DFT results

compound  space group  functional  G [GPa]  E-modulus [GPa]
Li$_2$Mn$_3$F$_8$  P-1  r²SCAN+U  27  71